orthorhombic ZrAu₃ [Pmmn, #59] by r2SCAN -> mean onsite force constant of the zirconium atoms 127 N/m, mean onsite force constant of the gold atoms 103 N/m
tetragonal FeGa₂S₄ [I-42m, #121] by r2SCAN -> rms displacement of Fe along c at 298 K 0.089 Å, √⟨u_⊥c²⟩ of Fe at 298 K 0.107 Å, rms displacement of Ga along c at 298 K 0.100 Å, √⟨u_⊥c²⟩ of Ga at 298 K 0.091 Å, rms displacement of S along c at 298 K 0.095 Å, √⟨u_⊥c²⟩ of S at 298 K 0.097 Å